DFT results

Our DFT code (LDA) run on TiC–HfO₂–SiO₂ heterostructure with 1.2 nm of HfO₂, 0.5 nm of SiO₂, an oxygen plane hosting 3 C and a contact plane hosting 4 Hf finished: threshold voltage = 0.577 V, channel charge Q_ch/q = 2.49 10¹²/cm², effective work function = 4.76 eV, interfacial separation energy = 9.29 J m⁻²
VASP (PBE) run on TiN gate on 2.2 nm HfO₂ with a 0.5 nm SiO₂ interfacial layer and an oxygen plane incorporating 1 C and 2 N finished: threshold voltage = 0.166 V, log₁₀ of the gate current density J_g = -3.90 A/cm², effective work function = 4.37 eV